{"compound": "BaTi3B4O12", "space_group": "C2, #5", "method": "r2SCAN+U", "u_rms(B) along a at 298 K [angstrom]": 0.077, "u_rms(B) along b at 298 K [angstrom]": 0.069, "√⟨u_c²⟩ of B at 298 K [angstrom]": 0.072, "u_rms(O) along a at 298 K [angstrom]": 0.092, "u_rms(O) along b at 298 K [angstrom]": 0.081, "√⟨u_c²⟩ of O at 298 K [angstrom]": 0.085}
{"compound": "MoCa3N4", "space_group": "Pmn2_1, #31", "method": "DFT (r2SCAN)", "u_rms(Ca) along a at 298 K [angstrom]": 0.086, "u_rms(Ca) along b at 298 K [angstrom]": 0.085, "√⟨u_c²⟩ of Ca at 298 K [angstrom]": 0.094, "u_rms(Mo) along a at 298 K [angstrom]": 0.069, "u_rms(Mo) along b at 298 K [angstrom]": 0.066, "√⟨u_c²⟩ of Mo at 298 K [angstrom]": 0.075}
{"compound": "Ga3Co2Ca", "space_group": "Cmcm, #63", "method": "DFT (r2SCAN)", "u_rms(Ca) along a at 298 K [angstrom]": 0.107, "u_rms(Ca) along b at 298 K [angstrom]": 0.123, "√⟨u_c²⟩ of Ca at 298 K [angstrom]": 0.098, "u_rms(Co) along a at 298 K [angstrom]": 0.084, "u_rms(Co) along b at 298 K [angstrom]": 0.073, "√⟨u_c²⟩ of Co at 298 K [angstrom]": 0.073}
{"compound": "Sn9TiO20", "space_group": "C2/m, #12", "method": "DFT (r2SCAN)", "u_rms(Ti) along a at 298 K [angstrom]": 0.059, "u_rms(Ti) along b at 298 K [angstrom]": 0.066, "√⟨u_c²⟩ of Ti at 298 K [angstrom]": 0.068, "u_rms(Sn) along a at 298 K [angstrom]": 0.050, "u_rms(Sn) along b at 298 K [angstrom]": 0.057, "√⟨u_c²⟩ of Sn at 298 K [angstrom]": 0.056}